Formula	Symmetry	Case	Theory	Remark	Result
4H-SiC	P63mc	S on C's site next to a vacancy of C, on the hexagonal site of C and the quasi-cubic site of C, net spin 0 μB at charge +2 and 1 μB at charge +1	r2SCAN meta-GGA	-	ΔQ (+2/+1) 2.60 amu^½ Å; maximum atomic displacement between charge states +2 and +1 0.37 Å
corundum (aluminium oxide)	-	O-site F, total magnetic moment 1 μB for q = 0 and 0 μB for q = -1	HISS	one charge is never the lowest (negative U); it has rearranged away from the named sites	ΔQ (0/-1) 5.75 amu^½ Å; maximum atomic displacement between charge states 0 and -1 0.92 Å